Calculated properties

We ran GLLB-SC on the beryllium cadmium mercury telluride BeCdHgTe3 (space group Cm) and found that its mean electron mass is 0.10 electron masses.